Computed values

According to r2SCAN on r2SCAN+rVV10 geometries, a C atom (in C9H17N2O3Zr; bonded to H, O and 2 C; one of 2 alike) of the adsorbed product of the step O-Zr(C5H5)(NMe2)2* + O3 → O-Zr(NMe2)2(C5H5O3)* (earlier: ZrCp(NMe2)3 binds at O-H and loses NMe2 as HNMe2) on α-cristobalite SiO2(101) with 4.9 Q³ silanols/nm² (areal coverage of 0.61 per square nanometer) (remark: the product may have lower forms) has a C Bader charge (ground state) of 0.35 e, a Bader charge on C in the core-hole state, including the charge of the hole of -0.65 e, a change in adsorbate Bader electron population from the ground state to the core-hole state (overestimates electron transfer) of 0.08 and a spread of the C 1s initial-state shifts across like atoms (highest minus lowest) of 0.17 eV.
According to r2SCAN on r2SCAN+rVV10 geometries, a C atom (in C2H6Al; bonded to 3 H and Al) of the adsorbed product of the step AlMe3 → AlMe2* + Me* on bare (111)-oriented rhodium surface (areal coverage of 1.01 per square nanometer) (remark: the product may have lower forms) has a C Bader charge (ground state) of -0.72 e, a Bader charge on C in the core-hole state, including the charge of the hole of -1.35 e and a change in adsorbate Bader electron population from the ground state to the core-hole state (overestimates electron transfer) of 0.60.
According to r2SCAN on r2SCAN+rVV10 geometries, a C atom (bonded to H, O and 2 C) of intact adsorbed iPrOH on hydroxylated m-HfO2(-111) termination (per nm²: 2.3 terminal OH, 2.3 μ-OH, 2.3 H2O) (areal coverage of 0.76 per square nanometer) has a C Bader charge (ground state) of 0.46 e, a Bader charge on C in the core-hole state, including the charge of the hole of -0.60 e and a change in adsorbate Bader electron population from the ground state to the core-hole state (overestimates electron transfer) of 0.13.
According to r2SCAN on r2SCAN+rVV10 geometries, a C atom (bonded to 3 H and Al; C-Al 1.99 Å) of intact adsorbed AlMe2Cl on hydroxylated monoclinic ZrO2 (-111) facet with 4.5 μ-OH groups per nm² (areal coverage of 0.75 per square nanometer) (remark: partly dissociated, with a bond stretched by over 18%; a bond of the surface opens) has a C Bader charge (ground state) of -0.65 e, a Bader charge on C in the core-hole state, including the charge of the hole of -1.33 e and a change in adsorbate Bader electron population from the ground state to the core-hole state (overestimates electron transfer) of 0.14.